* InGaAlAs3 in P3m1, (11-20) surface, 8.3 Å film: r2SCAN average nearest-neighbor distance 2.466 Å, film thickness measured between the outermost atomic centers 7.077 Å, min. internuclear distance 2.418 Å